At the r2SCAN+rVV10 level, SrPd3Pt2 (Cmmm) (remark: doubtful: it includes the strain energy of another functional's geometry) shows a formation energy referenced to the P6/mmm phases of SrPt5 and SrPd5 of -38.83 meV/atom.